First-principles data

AlMoO₃(PO₄) (space group P2₁)
functional: r2SCAN+rVV10
density: 3.19 g/cm³
energy above competing phases: 53 meV/atom
cohesive energy: 5.84 eV/atom

Fe₆BeGa (space group P4/mmm)
functional: PBEsol
density: 7.99 g/cm³
energy above competing phases: 65 meV/atom
states at Fermi level: 0.92 per eV per atom

SrAcFeTaO₆ (space group P1)
functional: r2SCAN+U
density: 8.11 g/cm³
energy above competing phases: 7 meV/atom

LiAgGeO₂ (space group Cm), spin polarization neglected
functional: r2SCAN
density: 6.49 g/cm³
cohesive energy: 4.30 eV/atom
states at Fermi level: 0.062 per eV per atom

InB (space group P-1)
functional: r2SCAN
density: 5.95 g/cm³
cohesive energy: 4.25 eV/atom
states at Fermi level: 0.22 per eV per atom

CrMoO₅ (space group P-1)
functional: r2SCAN+rVV10
density: 4.09 g/cm³
cohesive energy: 5.49 eV/atom

Co₂Pd₅GaS₂ (space group I4/mmm)
functional: r2SCAN
density: 9.21 g/cm³
energy above competing phases: 118 meV/atom
cohesive energy: 4.17 eV/atom
states at Fermi level: 0.37 per eV per atom

bromine pentafluoride (space group P2₁/c)
functional: r2SCAN+rVV10
density: 3.50 g/cm³
energy above competing phases: -114 meV/atom
cohesive energy: 2.02 eV/atom
measured: BrF5 (Cmc21): density = 3.09 g/cm³ (212 K)

Cd₄O₃Te (space group P-43m)
functional: r2SCAN
density: 6.54 g/cm³
energy above competing phases: 226 meV/atom
cohesive energy: 2.74 eV/atom
states at Fermi level: 0.03 per eV per atom

FeIn₂Te₄ (space group Cm)
functional: r2SCAN
density: 5.47 g/cm³
energy above competing phases: 57 meV/atom
cohesive energy: 2.95 eV/atom

Hf5Nb3 (space group P3m1)
functional: r2SCAN
density: 11.80 g/cm³
energy above competing phases: 77 meV/atom
cohesive energy: 6.31 eV/atom
states at Fermi level: 0.95 per eV per atom

TaFeRuAl (space group F-43m)
functional: r2SCAN+rVV10
density: 11.17 g/cm³
cohesive energy: 6.45 eV/atom